Computed values

| formula | symmetry | case | theory | remark | result |
|---|---|---|---|---|---|
| In<sub>3</sub>Al<sub>2</sub>P<sub>3</sub>Sb<sub>2</sub> | R3m | - | AM05 | doubtful: it includes the strain energy of another functional's geometry | E<sub>f</sub> -0.16 eV/atom |
| TiMoCoAl | F-43m | Fe substituting for Mo, 1 in 8 | PBEsol+DMFT | - | highest long-lived on-site d-electron moment in the paramagnetic (PM) phase 2.207 μB; largest instantaneous d-shell magnetic moment 2.526 μB |
| (0 0 1)-oriented Ni<sub>8</sub>Ga<sub>2</sub>Sb surface | C2/m | film thickness 10.9 Å | r2SCAN meta-GGA | - | electronic DOS in a window of about ±0.2 eV centered on the Fermi energy 0.871 states/eV per atom |
| Rh<sub>2</sub>PtIn | P4/mmm | neutral vacancy on the Pt sublattice (VPt), 32-atom host supercell, chemical potentials taken from the elemental phases | r2SCAN meta-GGA | - | defect formation energy 1.86 eV |
| BaMgCuAs2 | I-4m2 | - | WC | - | electronic DOS in a window of about ±0.2 eV centered on the Fermi energy 0.478 states/eV per atom |
| Ca<sub>3</sub>La<sub>3</sub>Pd<sub>4</sub> | C2 | neutral La-on-Pd antisite (LaPd) (site 3 of 3), 30-atom host supercell, chemical potentials taken from the elemental phases | optB88-vdW | doubtful: it includes the strain energy of another functional's geometry | defect formation energy 3.30 eV |
| (1 0 0)-oriented PoGa<sub>2</sub>Se<sub>4</sub> surface | I4/m | film thickness 7.5 Å | GGA-PBEsol | - | E<sub>vac</sub> − E<sub>CBM</sub> 4.26 eV |
| Ti<sub>2</sub>PdIn | P4/mmm | - | r2SCAN meta-GGA | - | a-axis length 3.982 Å; c 4.283 Å |
| (1 1 0)-oriented Mg<sub>2</sub>Sc<sub>2</sub>Cu surface | I4/mmm | film thickness 6.9 Å | r2SCAN meta-GGA | - | mean nearest-neighbour distance 2.834 Å; slab thickness between the outermost nuclei 4.564 Å; min. internuclear distance 2.639 Å |
| (1 0 0)-oriented CaCuAl surface | Pnma | film thickness 14.0 Å | r²SCAN+D3(BJ)-ATM | - | work function 3.92 eV |
| ScPdIn<sub>5</sub> | P4/mmm | - | r²SCAN+SOC | - | electronic DOS in a window of about ±0.4 eV centered on the Fermi energy 0.375 states/eV per atom |
| cinnabar-type cadmium telluride | P3<sub>1</sub>21 | Ni substitutional on Cd (NiCd), 1 of 12 replaced | r2SCAN meta-GGA | - | net spin magnetisation per cell 2 μB; maximum site-projected spin moment 1.339 μB |
| GaAlBP3 | P1 | - | PET-OMat-S (machine-learned potential) | - | modulus of rigidity (Hill average) 63.51 GPa; VRH Young's modulus 156.8 GPa; Poisson's ratio from the Hill-averaged bulk and shear moduli 0.234; longitudinal sound velocity v<sub>l</sub> (polycrystalline) 7.588 km/s; transverse acoustic velocity v<sub>T</sub> in polycrystalline form 4.471 km/s; Θ<sub>D</sub> (elastic) 568.6 K |
| GdTaO4 | P2/c | Sn substituting for Ta, 1 in 4 | RS-DDH | - | calculated widest DOS gap near the Fermi level E<sub>F</sub> 4.983 eV; calculated highest occupied to lowest unoccupied eigenvalue gap 0.685 eV; net spin magnetisation per cell 27 μB; maximum site-projected spin moment 6.936 μB |
| (1 0 1)-oriented Nb<sub>2</sub>Co<sub>2</sub>In surface | P4/mbm | film thickness 4.2 Å | BLYP | doubtful: it includes the strain energy of another functional's geometry | E<sub>surf</sub> 1.50 J m-2 |
| Rb<sub>2</sub>Mg<sub>2</sub>BiAs | Imma | - | HSE06 hybrid DFT | - | crystallographic density D<sub>x</sub> 4.250 g cm⁻³; mean nearest-neighbour distance 3.076 Å; a-axis length 6.763 Å; length of lattice vector b 6.821 Å; c 17.05 Å; mean As–neighbor distance (4 nearest neighbors) 2.731 Å |
| ordered SiSe<sub>0.25</sub>S<sub>0.75</sub> | C2 | - | DFT-LDA | doubtful: it relaxed to a cell whose proportions differ from the given one's by over 8% | atomic volume 22.7 Å^3/atom |
| Tl2O6BrCl | R3m | - | r2SCAN meta-GGA | - | electron effective mass m* 0.92 m_0 |
| LaIr<sub>2</sub>Ga<sub>2</sub> | P4/nmm | - | GGA-PBEsol | - | calculated band-gap energy 0.00 eV |
| AgSi<sub>2</sub>Bi<sub>2</sub>As | Cc | - | r2SCAN meta-GGA | - | crystallographic density D<sub>x</sub> 6.487 g cm⁻³; mean nearest-neighbour distance 2.532 Å; a-axis length 7.329 Å; length of lattice vector b 13.13 Å; c 7.364 Å; conventional unit-cell parameter β 108.4 degrees |
| ZrMoS<sub>2</sub>Te<sub>2</sub> | Cm | two-dimensional structure, 1-layer slab | r²SCAN+rVV10 | doubtful | work function 5.82 eV |
| SnSiGe<sub>4</sub>C<sub>2</sub> | Pm | - | PET-OMat-S (machine-learned potential) | - | E<sub>f</sub> 0.48 eV/atom |
| KHSe3 | P-1 | (001) surface, 12.6 Å film | HSE06 hybrid DFT | - | E<sub>vac</sub> − E<sub>CBM</sub> 3.52 eV |
| NaAlI4 | I-4 | (100) surface, 17.8 Å film | GGA-PBEsol | - | calculated band-gap energy 3.74 eV |